Relaxed structures from a DFT study of interstitial Mg at the perfect basal screw dislocation in AlN (P63mc)

They can include metastable forms and reference structures, such as a clean host or a free molecule. Learned potentials proposed many of the starting structures, and made any amorphous part.

The defect in the dipole's cell (Al288MgN288), relaxed in r2SCAN:
577
Lattice="16.2484 -14.9327 1.5532 16.1962 14.9327 -1.5536 0 0 12.4276" pbc="T T T"
N 22.717 7.221 -0.606
Al 10.138 7.745 -0.642
Al 22.71 5.334 -0.515
N 11.933 7.163 -0.46
Al 20.924 7.79 -0.462
Al 11.951 10.218 -0.473
N 20.921 4.721 -0.371
Al 11.945 5.271 -0.407
N 17.334 7.176 -0.369
Al 15.54 7.759 -0.37
N 15.546 9.651 -0.367
N 20.932 9.684 -0.442
Al 17.336 10.253 -0.352
N 15.542 4.682 -0.297
Al 17.333 5.282 -0.305
N 17.343 12.147 -0.275
N 11.928 2.189 -0.182
N 17.324 2.197 -0.155
Al 15.533 2.786 -0.158
Al 20.905 2.828 -0.245
Al 15.555 12.737 -0.25
Al 17.346 0.299 0.038
Al 22.697 0.369 0.022
N 15.561 -0.297 0.089
N 20.954 -0.29 0.061
Al 11.958 0.286 0.146
Mg 25.395 0.267 0.122
Al 15.555 -2.196 0.239
N 3.775 2.203 0.191
Al 20.95 -2.194 0.28
Al 29.087 2.808 0.309
N 11.961 -2.799 0.358
N 22.738 -2.765 0.444
N 10.201 -0.307 0.351
Al 22.749 -4.674 0.528
Al 10.177 -2.194 0.513
Al 7.441 2.788 0.507
N 7.438 4.686 0.56
N 10.16 -5.264 0.662
N 25.415 2.317 0.678
Al 25.437 5.309 0.755
N 26.399 -5.297 0.867
Al 9.225 5.269 0.93
N 9.216 7.172 0.905
Al 23.636 7.794 0.924
Al 6.533 -4.66 0.956
N 6.523 -2.761 0.979
Al 26.452 -2.191 1.015
N 23.632 4.739 1.022
Al 23.662 2.839 1.097
N 20.023 7.195 1.107
Al 12.849 7.742 1.099
N 12.86 9.625 1.086
Al 20.027 10.263 1.129
N 28.221 -2.836 1.2
Al 4.734 -2.192 1.188
N 9.178 2.189 1.221
N 12.849 4.683 1.177
Al 14.644 5.27 1.241
Al 20.02 5.302 1.183
N 14.642 7.162 1.184
Al 18.229 7.772 1.18
N 18.234 9.666 1.194
Al 14.649 10.236 1.186
Al 6.484 0.327 1.315
N 20.004 2.203 1.333
N 18.231 4.694 1.257
N 14.668 12.126 1.283
Al 18.235 12.742 1.291
N 4.723 -0.294 1.389
N 14.627 2.192 1.412
Al 12.839 2.788 1.357
Al 18.218 2.797 1.379
N 26.599 -0.402 1.455
N 31.822 -0.299 1.484
Al 1.145 0.305 1.491
Al 28.259 0.291 1.51
N 18.252 -0.296 1.611
Al 14.649 0.291 1.625
Al 20.033 0.311 1.58
N 14.675 -12.729 1.74
Al 18.24 -12.135 1.721
N 12.873 -0.303 1.716
N 23.782 -0.287 1.713
N 14.657 -2.79 1.813
N 20.03 -2.793 1.83
Al 18.243 -2.197 1.774
Al 4.681 2.805 1.783
N 18.252 -10.237 1.855
Al 14.669 -9.648 1.904
Al 20.043 -9.649 1.918
N 14.66 -7.752 1.939
Al 18.247 -7.17 1.92
N 18.249 -5.274 1.891
Al 14.656 -4.686 1.916
Al 20.041 -4.692 1.93
Al 12.865 -2.201 1.88
Al 9.223 0.274 1.896
N 6.44 2.184 1.935
N 28.167 2.208 1.856
N 12.882 -10.229 2.013
N 20.043 -7.757 1.983
Al 12.864 -7.162 2.036
N 12.866 -5.27 2.025
Al 23.691 -2.211 1.996
N 23.665 -5.303 2.104
N 9.237 -2.772 2.116
Al 6.502 5.264 2.103
Al 23.661 -7.197 2.177
Al 9.248 -4.674 2.228
Al 26.386 2.843 2.155
N 9.228 -7.726 2.257
N 26.375 4.727 2.276
Al 25.457 -4.734 2.382
N 25.435 -2.861 2.449
N 7.449 -5.239 2.491
Al 7.456 -2.183 2.52
N 10.155 4.686 2.533
N 22.72 7.199 2.499
Al 10.135 7.76 2.473
Al 22.722 5.302 2.579
N 11.93 7.175 2.649
Al 20.929 7.784 2.646
Al 11.971 10.192 2.635
N 3.828 -2.775 2.743
N 7.504 -0.285 2.725
N 22.677 2.179 2.705
N 20.928 4.706 2.733
Al 11.943 5.277 2.702
N 17.332 7.175 2.739
Al 15.538 7.757 2.739
N 15.544 9.649 2.743
N 20.935 9.68 2.667
Al 29.139 -2.203 2.781
Al 25.527 0.285 2.8
Al 10.152 2.798 2.761
Al 20.911 2.808 2.848
N 15.539 4.682 2.811
Al 17.33 5.281 2.802
Al 17.335 10.252 2.756
N 17.339 12.146 2.835
N 11.928 2.192 2.927
N 17.316 2.194 2.95
Al 15.528 2.786 2.949
Al 15.55 12.734 2.861
N 2.042 -0.293 3.019
N 29.188 -0.319 3.021
Al 3.817 0.314 2.995
Al 17.334 0.296 3.139
Al 22.722 0.303 3.124
Al 30.927 0.299 3.065
N 15.552 -0.3 3.193
N 20.951 -0.311 3.161
N 17.354 -12.731 3.26
Al 15.566 -12.135 3.306
N 17.345 -2.791 3.34
Al 15.553 -2.198 3.347
Al 11.959 0.289 3.254
N 3.779 2.205 3.302
N 15.566 -10.24 3.443
Al 17.355 -9.65 3.421
Al 17.347 -4.688 3.437
Al 20.926 -2.215 3.373
Al 29.064 2.779 3.419
N 20.953 -10.229 3.474
N 17.351 -7.756 3.471
Al 15.555 -7.17 3.49
N 15.556 -5.275 3.472
N 20.941 -5.296 3.504
N 11.961 -2.798 3.467
N 22.697 -2.84 3.503
N 10.202 -0.305 3.459
Al 11.968 -9.645 3.596
N 11.953 -7.749 3.6
Al 20.944 -7.189 3.552
Al 11.958 -4.691 3.585
Al 22.73 -4.729 3.613
Al 10.178 -2.191 3.621
Al 7.442 2.79 3.616
N 22.748 -7.767 3.719
N 25.404 2.127 3.664
N 7.439 4.69 3.669
Al 10.153 -7.163 3.785
N 10.161 -5.262 3.773
Al 26.484 -2.35 3.936
Al 25.438 5.27 3.851
N 26.39 -5.26 3.987
Al 9.225 5.275 4.038
N 9.214 7.181 4.013
Al 23.639 7.784 4.023
Al 6.533 -4.657 4.066
N 6.523 -2.759 4.088
N 26.546 -0.489 4.129
N 23.642 4.682 4.115
Al 23.651 2.775 4.16
N 20.022 7.188 4.211
Al 12.847 7.745 4.215
N 12.856 9.63 4.207
Al 20.026 10.261 4.236
N 28.238 -2.866 4.292
Al 4.734 -2.191 4.298
N 9.178 2.19 4.328
N 12.847 4.689 4.286
Al 20.019 5.294 4.283
N 14.639 7.164 4.293
Al 18.229 7.77 4.287
N 18.233 9.665 4.303
Al 14.647 10.236 4.298
Al 6.485 0.328 4.425
N 19.995 2.193 4.425
N 18.229 4.691 4.361
Al 14.643 5.271 4.351
N 14.651 12.127 4.391
Al 18.232 12.741 4.4
N 4.726 -0.294 4.501
N 14.627 2.193 4.522
Al 12.839 2.792 4.466
Al 18.213 2.794 4.48
N 31.813 -0.303 4.598
Al 28.203 0.244 4.563
Al 1.138 0.302 4.602
N 18.229 -0.304 4.707
Al 14.65 0.292 4.733
Al 20.004 0.299 4.665
N 14.666 -12.734 4.849
Al 18.244 -12.136 4.835
N 23.67 -0.427 4.776
N 12.874 -0.303 4.824
N 14.656 -2.793 4.922
N 20.031 -2.805 4.94
Al 18.241 -2.203 4.881
Al 4.684 2.807 4.894
N 18.253 -10.239 4.967
Al 14.658 -9.66 5.015
Al 20.043 -9.651 5.03
N 14.652 -7.762 5.047
Al 18.246 -7.172 5.03
N 18.246 -5.277 5
Al 14.654 -4.69 5.024
Al 20.039 -4.701 5.04
Al 12.865 -2.199 4.987
Al 9.224 0.275 5.004
N 28.112 2.144 4.956
N 6.441 2.185 5.043
N 12.869 -10.257 5.126
N 20.041 -7.761 5.095
Al 12.855 -7.177 5.146
N 12.863 -5.282 5.133
Al 23.529 -2.335 5.08
N 23.67 -5.267 5.22
N 9.237 -2.77 5.223
Al 6.504 5.27 5.211
Al 23.666 -7.181 5.29
Al 9.247 -4.67 5.335
Al 26.311 2.689 5.264
N 9.231 -7.758 5.36
N 26.341 4.622 5.364
Al 25.453 -4.675 5.504
N 25.416 -2.698 5.529
Al 25.425 -0.624 5.472
N 7.452 -5.247 5.595
Al 7.456 -2.181 5.628
N 10.155 4.686 5.638
N 22.72 7.19 5.591
Al 10.127 7.778 5.58
Al 22.716 5.296 5.665
Al 20.929 7.78 5.749
N 7.506 -0.284 5.833
N 22.672 2.173 5.786
N 20.923 4.699 5.832
Al 11.94 5.283 5.811
N 11.921 7.184 5.759
N 17.331 7.175 5.846
Al 15.537 7.76 5.849
N 20.936 9.676 5.772
Al 11.957 10.212 5.751
N 3.825 -2.777 5.851
Al 29.114 -2.217 5.892
Al 10.151 2.799 5.869
Al 20.9 2.802 5.937
N 15.541 4.682 5.919
Al 17.331 5.28 5.909
N 15.54 9.653 5.854
Al 17.332 10.253 5.864
N 17.329 12.149 5.942
N 11.927 2.191 6.034
Al 15.537 12.737 5.967
N 2.035 -0.294 6.129
N 29.125 -0.333 6.097
Al 3.812 0.313 6.103
N 17.323 2.193 6.059
Al 15.532 2.786 6.058
N 20.881 -0.317 6.235
Al 22.639 0.292 6.162
Al 30.882 0.291 6.16
N 15.556 -0.3 6.302
Al 17.339 0.294 6.25
N 17.347 -12.733 6.369
Al 15.555 -12.142 6.415
Al 11.96 0.289 6.362
N 3.776 2.204 6.408
Al 17.35 -9.652 6.53
Al 17.347 -4.687 6.546
N 17.347 -2.789 6.452
Al 15.554 -2.198 6.454
Al 20.918 -2.213 6.496
Al 29.025 2.774 6.515
N 15.561 -10.247 6.552
N 20.955 -10.227 6.585
N 17.348 -7.757 6.581
Al 15.551 -7.174 6.597
N 15.556 -5.278 6.579
N 20.938 -5.298 6.616
N 11.961 -2.8 6.572
N 10.203 -0.306 6.566
Al 11.934 -9.683 6.698
N 11.937 -7.777 6.707
Al 20.943 -7.188 6.663
Al 11.956 -4.692 6.689
N 22.693 -2.86 6.662
Al 10.178 -2.191 6.728
Al 7.441 2.79 6.722
N 22.75 -7.757 6.827
Al 22.727 -4.732 6.76
N 7.439 4.689 6.775
Al 10.148 -7.168 6.886
N 10.16 -5.268 6.875
N 25.319 2.235 6.924
Al 25.429 5.255 6.943
N 26.461 -0.476 6.993
N 26.375 -5.23 7.087
Al 9.224 5.277 7.143
N 9.214 7.181 7.116
Al 23.639 7.775 7.123
Al 6.535 -4.661 7.17
N 6.523 -2.762 7.193
Al 26.447 -2.309 7.238
N 23.611 4.728 7.221
Al 23.57 2.851 7.277
N 20.024 7.187 7.316
Al 12.842 7.754 7.325
N 12.848 9.64 7.314
Al 20.026 10.262 7.34
N 28.218 -2.839 7.417
Al 4.734 -2.192 7.403
N 9.177 2.188 7.434
N 12.848 4.686 7.389
Al 20.022 5.292 7.388
N 14.635 7.167 7.399
Al 18.23 7.77 7.392
N 18.234 9.665 7.407
Al 14.639 10.244 7.408
Al 6.484 0.328 7.531
N 20.017 2.199 7.54
N 18.233 4.69 7.467
Al 14.642 5.273 7.457
N 14.639 12.14 7.502
Al 18.229 12.743 7.503
N 4.725 -0.296 7.606
Al 28.119 0.265 7.634
N 14.629 2.192 7.629
Al 12.84 2.791 7.572
Al 18.225 2.792 7.59
N 23.471 -0.373 7.706
N 31.781 -0.3 7.694
Al 1.118 0.301 7.705
N 18.242 -0.297 7.825
Al 14.653 0.292 7.841
Al 20.025 0.302 7.782
Al 25.135 0.511 7.755
N 14.632 -12.74 7.948
Al 18.24 -12.136 7.942
N 12.876 -0.304 7.93
N 14.657 -2.793 8.029
Al 18.242 -2.196 7.994
Al 4.682 2.805 8
N 18.253 -10.239 8.074
Al 14.646 -9.663 8.116
Al 20.043 -9.648 8.14
Al 18.247 -7.169 8.138
N 18.249 -5.273 8.109
Al 14.653 -4.69 8.13
N 20.032 -2.79 8.062
Al 12.866 -2.2 8.094
Al 9.223 0.274 8.11
N 6.439 2.183 8.149
N 28.079 2.172 8.062
N 12.853 -10.262 8.225
N 14.647 -7.764 8.152
N 20.043 -7.757 8.207
Al 12.851 -7.178 8.244
N 12.861 -5.283 8.233
Al 20.041 -4.69 8.153
Al 23.639 -2.218 8.202
N 23.672 -5.271 8.344
N 9.236 -2.773 8.328
Al 6.502 5.266 8.317
Al 23.666 -7.175 8.408
Al 9.246 -4.674 8.44
N 9.232 -7.767 8.454
Al 26.31 2.813 8.456
N 26.35 4.71 8.48
Al 25.459 -4.669 8.65
N 7.452 -5.254 8.697
N 25.439 -2.754 8.72
Al 7.456 -2.182 8.734
N 10.155 4.683 8.743
N 22.718 7.212 8.701
Al 10.132 7.763 8.69
Al 22.708 5.324 8.787
N 7.505 -0.286 8.939
N 22.706 2.22 8.939
N 20.923 4.708 8.943
Al 11.943 5.277 8.917
N 11.926 7.171 8.865
Al 20.926 7.787 8.855
N 20.933 9.681 8.877
Al 11.94 10.237 8.857
N 3.823 -2.776 8.954
Al 29.097 -2.2 9.016
Al 10.152 2.796 8.973
N 15.542 4.682 9.024
Al 17.333 5.281 9.015
N 17.332 7.176 8.951
Al 15.538 7.762 8.953
N 15.543 9.655 8.956
Al 17.333 10.255 8.969
N 17.332 12.15 9.046
N 11.927 2.189 9.139
Al 20.913 2.81 9.063
Al 15.541 12.741 9.072
N 2.03 -0.293 9.226
N 29.054 -0.305 9.193
Al 3.808 0.312 9.205
N 17.327 2.196 9.167
Al 15.535 2.786 9.164
Al 22.717 0.326 9.292
Al 30.848 0.293 9.257
N 15.56 -0.298 9.41
N 20.939 -0.288 9.371
Al 17.345 0.298 9.361
N 17.334 -12.733 9.471
Al 15.54 -12.144 9.512
Al 11.959 0.287 9.468
N 3.773 2.202 9.512
Al 17.346 -9.651 9.633
N 17.347 -2.785 9.561
Al 15.555 -2.197 9.562
Al 20.944 -2.188 9.604
Al 29.036 2.797 9.617
N 15.555 -10.247 9.651
N 20.954 -10.231 9.691
N 17.347 -7.756 9.685
Al 15.551 -7.17 9.699
N 15.557 -5.274 9.683
N 20.958 -5.272 9.723
Al 17.348 -4.683 9.653
N 11.961 -2.8 9.677
N 10.203 -0.308 9.671
Al 11.943 -9.651 9.803
N 11.945 -7.754 9.812
Al 20.954 -7.172 9.77
Al 11.954 -4.694 9.793
N 22.734 -2.768 9.777
Al 10.177 -2.193 9.834
Al 7.44 2.785 9.827
N 22.749 -7.766 9.935
Al 22.747 -4.673 9.866
N 7.438 4.68 9.88
Al 10.146 -7.173 9.99
N 10.158 -5.269 9.979
Al 25.313 0.601 10.061
Al 25.433 5.277 10.074
N 26.387 -5.271 10.203
N 25.384 2.474 10.151
Al 9.222 5.267 10.248
N 9.209 7.165 10.223
Al 23.638 7.783 10.238
Al 6.535 -4.664 10.275
N 6.523 -2.764 10.298
N 23.605 4.777 10.345
Al 26.426 -2.138 10.387
N 20.025 7.194 10.424
Al 12.845 7.753 10.424
N 12.854 9.639 10.409
Al 20.026 10.264 10.447
N 28.196 -2.814 10.528
Al 4.734 -2.193 10.508
N 9.178 2.187 10.541
Al 23.595 2.9 10.45
N 12.851 4.68 10.495
Al 20.022 5.3 10.499
N 14.639 7.166 10.504
Al 18.23 7.772 10.498
N 18.234 9.666 10.512
Al 14.643 10.243 10.51
Al 6.483 0.326 10.637
N 18.233 4.694 10.576
Al 14.643 5.272 10.562
N 14.654 12.135 10.607
Al 18.233 12.744 10.608
N 4.723 -0.296 10.709
N 14.63 2.191 10.734
N 20.016 2.21 10.656
Al 12.841 2.787 10.677
Al 18.225 2.798 10.699
N 31.783 -0.294 10.785
Al 1.121 0.303 10.802
N 26.562 -0.361 10.878
N 18.256 -0.292 10.934
Al 14.653 0.291 10.947
Al 20.038 0.317 10.896
Al 28.226 0.321 10.862
Al 18.238 -12.135 11.042
N 12.875 -0.304 11.037
N 23.702 -0.224 10.972
N 14.63 -12.738 11.051
N 14.657 -2.789 11.134
Al 18.25 -2.193 11.099
Al 4.68 2.804 11.103
N 18.252 -10.238 11.176
Al 14.653 -9.652 11.219
Al 20.043 -9.645 11.241
Al 18.249 -7.166 11.241
N 18.253 -5.27 11.213
Al 14.655 -4.685 11.235
N 20.042 -2.781 11.164
Al 12.865 -2.202 11.2
Al 9.223 0.272 11.216
N 28.15 2.234 11.194
N 12.861 -10.237 11.323
N 14.653 -7.755 11.257
N 20.044 -7.751 11.308
Al 12.859 -7.162 11.348
N 12.864 -5.271 11.339
Al 20.046 -4.681 11.256
Al 23.686 -2.168 11.325
N 6.438 2.182 11.256
N 23.673 -5.272 11.441
N 9.237 -2.774 11.435
Al 6.5 5.261 11.419
Al 23.665 -7.175 11.508
Al 9.247 -4.676 11.547
N 9.231 -7.744 11.567
Al 26.39 2.913 11.603
N 26.389 4.795 11.618
Al 25.466 -4.675 11.738
N 7.45 -5.246 11.808
N 25.436 -2.78 11.839
Al 7.456 -2.185 11.84
N 10.156 4.681 11.851
N 7.504 -0.287 12.045
N 3.826 -2.774 12.061
Al 29.114 -2.192 12.117
N 22.681 2.236 12.061
Al 10.152 2.795 12.08
N 2.032 -0.291 12.328
Al 3.811 0.312 12.31
N 29.174 -0.303 12.35
Al 30.92 0.303 12.385
N 17.34 -12.731 12.573
Al 15.55 -12.137 12.613
Al 17.35 -9.649 12.737
N 17.347 -2.785 12.662
N 15.559 -10.24 12.754
N 20.952 -10.233 12.793
N 17.35 -7.754 12.79
Al 15.554 -7.167 12.806
N 15.557 -5.271 12.789
N 20.958 -5.273 12.826
Al 17.349 -4.683 12.757
Al 11.976 -9.62 12.916
N 11.962 -7.729 12.919
Al 20.953 -7.173 12.873
Al 11.957 -4.693 12.902
N 22.746 -7.775 13.034
Al 10.153 -7.169 13.1
